{"formula": "inverse spinel CuFe2O4", "sg": "Imma, #74", "xc": "r2SCAN+U", "volume [Å³ per atom]": 10.6}
{"formula": "Pb3(CO3)2F2", "sg": "C2", "xc": "r2SCAN+rVV10", "volume [Å³ per atom]": 14.2}
{"formula": "ZnCrO4", "sg": "Cmcm", "xc": "DFT (r2SCAN)", "density [g/cm³]": 4.21, "energy above competing phases [meV/atom]": -51, "cohesive energy [eV/atom]": 4.49}
{"formula": "trigonal ScRh2Sn2", "sg": "P-3m1, #164", "xc": "DFT (r2SCAN)", "bulk modulus [GPa]": 134}